Computed values

| crystal | functional | shortest adatom–Cu bond length at the global-minimum site [Å] | h_ad at the global-minimum site (zero at the clean surface's outermost atom) [Å] | Bader charge at the preferred adsorption site [e] | unsigned Hirshfeld spin moment of the adatom in its ground-state adsorption site [μ_B] |
|---|---|---|---|---|---|
| single boron atom on the (111) face of copper | r2SCAN+rVV10 | 1.86 | 1.00 | -0.08 | 0.00 |